Calculated properties

According to r2SCAN on HSE06 geometries, a beryllium substitutional on aluminum complexed with hydrogen at an interstitial site in wurtzite AlN (space group P6₃mc) (charge -1, spin 1/2, about Cs symmetry, nucleus: N with 4 Al at 1.87 to 1.92 Å and 1 H at 2.14 Å, 2.14 Å from the atom with the most spin) (remark: this charge is never the stable one) has a ¹⁴N quadrupole coupling constant e²qQ/h of 0.14 MHz and a net unpaired spin inside the atomic Voronoi polyhedron of 0.053 electrons.
According to HSE06, Se on N's site in BN (space group F-43m) has a nearest-neighbour distance dNN of Se (neighbour: B), charge +1 of 1.84 Å and a selenium displacement from the lattice site in the +1 charge state of 0.00 Å.
According to RPBE//r2SCAN+rVV10, the reaction O-Ge(OEt)3* + H2O → O-Ge(OH)(OEt)2* + EtOH (co-reactant's ligand exchange; following O-H* + Ge(OEt)4 → O-Ge(OEt)3* + EtOH; the grafted Ge is bonded to one O of the surface) on α-cristobalite SiO₂(101) with a single-silanol density of 4.9 nm⁻² (in-plane supercell area of 1.63 nm²) (remark: not checked against measurements) has an E_ads before reaction (negative = bound) of -0.43 eV, a ΔE_rxn (separated reactants → separated products) of -0.07 eV, a ΔE from infinitely separated reactants to infinitely separated products for the best of the sites tested of -0.24 eV, a reaction energy ΔEr before product desorption, referenced to the separated reactants of -0.24 eV and an energy required to desorb the gaseous product of 0.17 eV.
At the r²SCAN level, the interstitial N-N pair in cubic RuAl (space group Pm3̄m) (CsCl prototype, 108 atoms in the defect-free supercell) (remark: not checked against measurements) shows a binding energy of the lowest-energy configuration found (positive = attractive) of -0.054 eV.
According to DD-PBE0 on HSE06 geometries, Mg on Hf's site next to a vacancy of O in HfZrO4 (space group Pc) (polar orthorhombic phase, Hf and Zr in alternate (001) planes, charge +1, spin 1/2, on the O site with 2 Hf and 1 Zr at a mean 2.11 Å, about C1 symmetry, nucleus: Mg with 6 O at 2.06 to 2.31 Å, part of the defect, 2.21 Å from the atom with the most spin) (remark: this charge is never the stable one) has a magnesium-25 quadrupole coupling constant eQV_zz/h of -9.32 MHz and a net unpaired spin inside the atomic Voronoi polyhedron of -0.003 electrons.
According to HSE06 (partly with r2SCAN force constants) + T-matrix and Boltzmann transport, sodium at an interstitial site in rocksalt MgO (1E20 defects/cc, defect charge +1, free-carrier scattering off) (remark: the same calculation in r2SCAN missed its lab check on dopants that give free carriers; the defect's scattering is probably a little low; may not be converged in the phonon mesh) has a κL reduction at room temperature of 36 % and an additional thermal resistivity at room temperature of 10 m K/kW.
At the r2SCAN+rVV10 level, the reaction O-H* + NbF5 → O-NbF4* + HF (first ligand exchange) on hydroxylated monoclinic HfO₂(1̄11) surface bearing 2.3 terminal OH and 2.3 bridging OH per nm² (in-plane supercell area of 1.31 nm²) (remark: charges from the smooth valence density) shows a transition-state Bader charge of the reacting hydrogen atom of 0.72 e, a transition-state Bader charge of the reacting niobium atom of 2.99 e and a transition-state Bader charge of the reacting fluorine atom of -0.74 e.
At the PBEsol level, perovskite BaZrO3 with 1 La for Ba and 1 Na for Ba in 8 formula units (lowest arrangement found, stress-free, space group P-4m2, pseudocubic axes a ≤ b ≤ c, single domain at 0 K and fixed strain) (remark: the same calculation in r2SCAN+rVV10 missed its lab check) shows a directionally averaged static relative permittivity εr of 57.9, an a-axis static dielectric constant of 54.1, a static dielectric constant along b of 54.1 and a c-axis static κ of 65.5.